| formula | space group | case | method | remark | result | measured |
|---|---|---|---|---|---|---|
| TiZrGe | I4/mmm | - | r2SCAN meta-GGA | - | density of states within about 0.2 eV of the Fermi level 0.941 states/eV per atom | - |
| Ni2Pd3La | P6/mmm | - | GGA-PBEsol | - | volume 16.3 Å³ per atom | - |
| Zr3HfS4Se4 | P3m1 | Vac_Se[0] defect (next to 1 Hf and 2 Zr), 36-atom cell, from the pure elements | DFT-LDA | doubtful: it includes the strain energy of another functional's geometry | formation energy 2.61 eV | - |
| Zn4Cd3Se7 | R3 | - | LC-ωPBE | - | theoretical widest gap near the Fermi level 6.399 eV; theoretical gap between filled and empty levels 6.399 eV | - |
| (100)-oriented Ag2Ca3 surface | P4/mbm | 4.0 Å film | PET-OMAD-S (machine-learned potential) | - | surface energy 0.66 J/m² | - |
| (110)-oriented SnAgMg surface | I4/mmm | 4.5 Å film | r2SCAN meta-GGA | - | density of states within about 0.2 eV of the Fermi level 0.244 states/eV per atom | - |
| Zn2Ir3La | P6/mmm | Zn_i[0] defect, 36-atom cell, from the pure elements | PET-MAD-S 1.6 (machine-learned potential) | - | formation energy -0.20 eV | - |
| In | I4/mmm | - | GGA-PBEsol | doubtful: the k-mesh, or the interpolation on it, may be too coarse | lattice constant a 3.187 Å; lattice constant c 5.029 Å | a = 3.253, c = 4.947 Å (In type, tI2, 298 K) |
| (10-10)-oriented Cu2Pt surface | P-3m1 | 9.2 Å film | HSE12s | doubtful: it includes the strain energy of another functional's geometry | surface energy 1.77 J/m² | - |
| chalcopyrite magnesium germanium diphosphide | - | - | DD-r²SCANH | - | theoretical widest gap near the Fermi level 2.213 eV; theoretical gap between filled and empty levels 2.213 eV | MgGeP2 (sphalerite, F-43m): band gap = 2.0 eV |
| MgCuIn4 | I4/mcm | neutral Cu-on-In antisite, 24-atom cell, from the pure elements | r²SCAN+SOC | - | formation energy 0.66 eV | - |
| SnGeS3 | P21/c | sheet, 2 layers | rVV10 | - | hole mass (harmonic mean over directions) 0.697 m_e | - |
| nickel bismuthide (NiBi) | Cmcm | (100) surface plane, 3.7 Å film | HSE06 hybrid DFT | - | theoretical band gap 0.00 eV | bulk NiBi (B8_1, P63/mmc): band gap = 0 eV (a metal, no gap) |
| GaCoY | P-62m | - | GGA-PBEsol | - | lowest optical phonon at the zone centre (negative if imaginary) 108.4 cm⁻¹ | - |
| In2Ga3AsSb4 | Imm2 | (010) surface, 4.4 Å film | GGA-PBEsol | - | surface energy 0.44 J/m² | - |
| (001)-oriented W5V2 surface | C2/m | 20.6 Å film | MACE-MPA-0 (machine-learned potential) | - | surface energy 3.82 J/m² | - |
| (100)-oriented Al4GaPAs4 surface | Imm2 | 8.0 Å film | GGA-PBEsol | - | surface energy 0.81 J/m² | - |
| (110)-oriented AlMo4Nb5 surface | P4/mmm | 4.6 Å film | r2SCAN meta-GGA | - | work function 4.50 eV | - |
| BiTeO4 | P1 | As_Bi defect (site 3 of 3), 1 in 8 | GGA-PBEsol | doubtful: the cell isn't fully relaxed | substitution energy 0.51 eV | - |
| Sc3Au3ZnSn2 | Amm2 | - | HSE06 hybrid DFT | - | theoretical band gap 0.00 eV | - |
| (11-20)-oriented LaMg8Sb6 surface | R-3 | 8.1 Å film | SCAN+rVV10 | - | work function 4.11 eV | - |
| Co2AlSi2 | C2/m | - | r2SCAN meta-GGA | - | volume 12.0 Å³ per atom | - |
| AlGa4As5 | Cm | - | GGA-PBEsol | - | mean electron effective mass 0.04 electron masses | - |
| BiIrBa2O6 | P-1 | - | GAM | - | net magnetic moment 0.20 μB per atom | - |
| Cu5P2 | Ibam | - | r²SCAN+D3(BJ)-ATM | - | density of states within about 0.4 eV of the Fermi level 0.266 states/eV per atom | - |
| MgTi2O4 | Fd-3m | - | PBEsol+DMFT | - | largest lasting moment of a d shell in the paramagnet 0.406 μB; largest instantaneous moment of a d shell 1.347 μB | - |
| (100)-oriented RuMoNb6 surface | I4/mmm | 4.5 Å film | r2SCAN meta-GGA | - | theoretical band gap 0.00 eV | - |
| Zn2Cd4S5Se | P3m1 | - | DFT-LDA | - | theoretical widest gap near the Fermi level 0.431 eV; theoretical gap between filled and empty levels 0.431 eV | - |
| (11-20)-oriented CoFe5Mn2 surface | P3m1 | 4.9 Å film | HSE06 hybrid DFT | - | theoretical band gap 0.00 eV | - |
| Rh6Mg5P | C2/m | Ni_Rh defect (13-fold site), 1 in 12 | HSE06 hybrid DFT | doubtful: it includes the strain energy of another functional's geometry | substitution energy 0.76 eV | - |
| Cu2CdMgO4 | Cmmm | - | GGA-PBEsol | - | volume 10.1 Å³ per atom | - |
| stannite-type AZTS | - | Pb_Ag defect, 1 in 8 | PET-OMAD-S (machine-learned potential) | - | substitution energy 0.40 eV | - |